DFT results

compound; space group; system; method; remark; result
amorphous O66.67Hf16.67Si16.67; -; interstitial silver, averaged over sites; hybrid DFT (HSE06); "this method failed its lab check; a learned potential made the glass; only 1 of 6 sites gave a value"; effective U for charge state +2 1.36 eV
SrBe3O4; P-62c; holes; r²SCAN + SOC; -; (PF/τ)_max (900 K) 44 ×10¹⁰ W/(m K² s)
Ba2PtZrO6; Fm-3m; antisite platinum on the zirconium sublattice, at the chemical potential limit most favorable to the defect; r²SCAN with HSE06 band edges; further charges may be stable; formation energy E_f of the defect with charge +1 for a Fermi level at the top of the valence band 1.26 eV
UO2(OH)2 (uranyl hydroxide); Cmce; 300 K; r²SCAN+rVV10; -; percentage contribution of tunneling to thermal conductivity 3
RbZn2MnCl8; P-1; -; r²SCAN + SOC; -; "orbital moment μL of Mn for spins parallel to [1 −0.69 −0.41] -0.008 μ_B; orbital moment μL of Mn for spins parallel to [1 0.72 0.23] 0.005 μ_B"
K2CoTe3O12; R-3m; -; DFT (r2SCAN); -; "EFG tensor eigenvalue Vzz for K 0.45 ×10²¹ V/m²; potassium electric field gradient (EFG) asymmetry parameter 0.23; magnitude of the K quadrupole coupling constant 0.653 MHz; highest K NQR frequency 0.329 MHz; EFG tensor eigenvalue Vzz for Co -11.5 ×10²¹ V/m²; cobalt electric field gradient (EFG) asymmetry parameter 0.11"
Ni6AuZn2; C2/m; -; r²SCAN + SOC; -; "MAE/V 0.57 MJ/m³; magneto-crystalline anisotropy energy E_MCA 0.094 meV per magnetic atom; μ₀H_K 4.9 T; dimensionless magnetic hardness (κ) 2.91; theoretical maximum energy product 17 kJ/m³"
IrTe2 contact to monolayer BiOI; -; -; r²SCAN+rVV10 with HSE06 band edges; this method failed a lab check: a barrier's change between two contacts, against spectra; "Schottky barrier to the conduction band -0.055 eV; Schottky barrier to the valence band 1.998 eV"
Sc2Co3Ni; R-3m; -; r²SCAN + SOC; -; μ_orb of Sc (spins ∥ a) -0.011 μ_B
OsOF5; Pna21; -; r²SCAN+rVV10; -; "EFG tensor eigenvalue Vzz for Os -6.39 ×10²¹ V/m²; osmium electric field gradient (EFG) asymmetry parameter 0.03; magnitude of the Os quadrupole coupling constant 133 MHz; highest Os NQR frequency 66.5 MHz"
Sc3PdAuIn3; P-6; 197Au Mössbauer spectrum; DFT (r2SCAN); -; "Au quadrupole splitting 1.39 mm/s; EFG tensor eigenvalue Vzz for Au 13.1 ×10²¹ V/m²; gold electric field gradient (EFG) asymmetry parameter 0.00"
Ca2FeTaO6; P21/m; -; r²SCAN+U shifted to the HSE06 gap; -; direct absorption onset at α = 10 μm⁻¹ 4.43 eV
CuScHfS4; Imma; gadolinium atom occupying a copper lattice site; r²SCAN with HSE06 band edges; "further charges may be stable; 4f levels left out"; "trap level Et − Ev (2+/1+) 0.87 eV; trap depth Ec − Et (2+/1+) 0.03 eV; trap level Et − Ev (1+/0) 0.89 eV; trap depth Ec − Et (1+/0) 0.01 eV"
Tl2RuW3O12; C2/m; -; DFT (r2SCAN); -; "mean atoms-in-molecules (AIM) basin volume for Tl 33.0 Å³; mean atoms-in-molecules (AIM) basin volume for Ru 10.4 Å³; mean atoms-in-molecules (AIM) basin volume for W 8.6 Å³; mean atoms-in-molecules (AIM) basin volume for O 13.9 Å³"
Ba8PtAu2Zn; P2/m; -; DFT (r2SCAN); -; "EFG tensor eigenvalue Vzz for Pt -7.40 ×10²¹ V/m²; platinum electric field gradient (EFG) asymmetry parameter 0.40; EFG tensor eigenvalue Vzz for Au 2.28 ×10²¹ V/m²; gold electric field gradient (EFG) asymmetry parameter 0.57; magnitude of the Au quadrupole coupling constant 30.1 MHz; highest Au NQR frequency 15.9 MHz"
LaIrP; I41md; -; DFT (r2SCAN); -; "EFG tensor eigenvalue Vzz for Ir 43.8 ×10²¹ V/m²; iridium electric field gradient (EFG) asymmetry parameter 0.20"
Ba2NH (barium nitride hydride); R-3m; lanthanum atom occupying a barium lattice site, at the chemical potential limit most favorable to the defect; r²SCAN with HSE06 band edges; further charges may be stable; "formation energy E_f of the defect with charge +1 for a Fermi level at the top of the valence band -1.48 eV; formation energy E_f of the defect with charge 0 for a Fermi level at the top of the valence band 0.50 eV"
Ba2Ir2In; C2/c; -; DFT (r2SCAN); -; "magnitude of the Ir quadrupole coupling constant 208 MHz; highest Ir NQR frequency 111 MHz"
FeCuGe; P4/nmm; -; r²SCAN + SOC; -; "Fe orbital moment for magnetization along the c axis 0.043 μ_B; μ_orb of Fe (spins ∥ a) 0.056 μ_B"
La6IrSb2; P-62m; 121Sb Mössbauer effect; r²SCAN+rVV10; -; "signed quadrupole coupling constant (QCC) of Sb -0.63 mm/s; EFG tensor eigenvalue Vzz for Sb 1.45 ×10²¹ V/m²; antimony electric field gradient (EFG) asymmetry parameter 0.56"
Ti2Cr3Co; R-3m; -; DFT (r2SCAN); -; Curie–Weiss θ -23 K
Ni2Rh4IrPt2; C2/m; -; DFT (r2SCAN); -; "nickel electric field gradient (EFG) asymmetry parameter 0.08; EFG tensor eigenvalue Vzz for Ir -5.37 ×10²¹ V/m²; iridium electric field gradient (EFG) asymmetry parameter 0.82"
ScPd4Pt; Cmmm; -; DFT (r2SCAN); -; "EFG tensor eigenvalue Vzz for Pt -16.4 ×10²¹ V/m²; platinum electric field gradient (EFG) asymmetry parameter 0.39"
AgCu2SbSe4; I-42m; -; HSE06 + SOC; -; "Seebeck tensor component Saa at 300 K without doping -355 μV/K; Seebeck tensor component Saa at 600 K without doping -172 μV/K; Seebeck tensor component Saa at 900 K without doping -103 μV/K; Seebeck coefficient Sc of the undoped material at 300 K -364 μV/K; Seebeck coefficient Sc of the undoped material at 600 K -173 μV/K; Seebeck coefficient Sc of the undoped material at 900 K -81 μV/K"